Simulation summary

Y$_{5}$IrAu$_{4}$ (P4/mmm) by r2SCAN meta-GGA -> λ$_{dip}$ (reflectance) 440 nm, reflectance at the dip 31 %
Ba$_{8}$In$_{2}$Ga (C2/m) by r2SCAN meta-GGA -> bulk elastic modulus 15 GPa
AcAlNpO6 (P312) by r2SCAN+U -> n(Al 3p) per atom summed over filled states 0.6, band center ε_3p − E$_{VBM}$ of occupied Al states -3.84 eV, n(Ac 6d) per atom summed over filled states 0.9, band center ε_6d − E$_{VBM}$ of occupied Ac states -2.84 eV, n(Ac 5f) per atom summed over filled states 0.4, band center ε_5f − E$_{VBM}$ of occupied Ac states -2.14 eV
La$_{2}$Pd$_{4}$AgP$_{3}$ (P-4m2) by r2SCAN meta-GGA -> La 5d contribution to N(E$_{F}$) in states per eV per La atom 0.45, La 4f contribution to N(E$_{F}$) in states per eV per La atom 0.095, Pd 4d contribution to N(E$_{F}$) in states per eV per Pd atom 0.32, Ag 4d contribution to N(E$_{F}$) in states per eV per Ag atom 0.050, P 3p contribution to N(E$_{F}$) in states per eV per P atom 0.44